formula	space group	system	method	remark	γ_surf [J/m2]
CuMnTeO6	Pc	(100) surface	DFT-r2SCAN	-	1.1
Nb4GaC2	P63/mmc	(10-12) surface	DFT-r2SCAN	-	2.6
La3CuSiS7	P63	(10-10) surface	DFT-r2SCAN	-	0.7
ScInS3	I4_1/amd	(2 1 1)-oriented surface	DFT-r2SCAN	may be polar	0.6
POBr2F	Pnma	(1 0 1)-oriented surface	r2SCAN+rVV10	-	0.1
ZnIn2SnP4	I-4	(1 0 0)-oriented surface	DFT-r2SCAN	-	0.9
HgCd4S5	R3m	(11-23)-oriented surface	r2SCAN+rVV10	-	0.6
Cu3Mo2O9	P-1	(1 1 0)-oriented surface	DFT-r2SCAN	-	0.4
LaScSi	I4/mmm	(0 0 1)-oriented surface	DFT-r2SCAN	-	0.6
TiRu3Be8	P3m1	(01-11)-oriented surface	DFT-r2SCAN	-	3.0
Ti5CuSb3	P6_3/mcm	(11-22)-oriented surface	DFT-r2SCAN	-	1.4
Li4FeSbO6	C2	(0 0 1)-oriented surface	r2SCAN+U	-	0.9
HgIn2Te2	P2_1/m	(0 0 1)-oriented surface, alternative termination	DFT-r2SCAN	-	0.2
KBiS2	R-3m	(10-11)-oriented surface	DFT-r2SCAN	-	0.3
Sc3MgCo8	R3m	(02-21)-oriented surface	DFT-r2SCAN	-	2.1
Cu6Ga5	Cm	(2 0 1)-oriented surface	DFT-r2SCAN	perhaps lowered by a distortion	0.8
Sc2FeRh5B2	P4/mbm	(3 1 1)-oriented surface	DFT-r2SCAN	-	2.2
BiGaO4	P2/c	(0 2 1)-oriented surface	DFT-r2SCAN	may be polar	1.2
HfMoP	P-62m	(21-31)-oriented surface	r2SCAN+rVV10	-	2.8
Gd3InO6	R-3	(12-32)-oriented surface	DFT-r2SCAN	-	1.3
D022-TiGa3	I4/mmm	(112) surface	DFT-r2SCAN	-	1.3
Sm2Pt3Ge5	Ibam	(1 0 1)-oriented surface	DFT-r2SCAN	-	0.9
Fe4CoAl	P3m1	(11-20)-oriented surface	DFT-r2SCAN	-	2.4
NdNb2O6F	Imma	(0 1 1)-oriented surface	DFT-r2SCAN	perhaps lowered by a distortion	0.8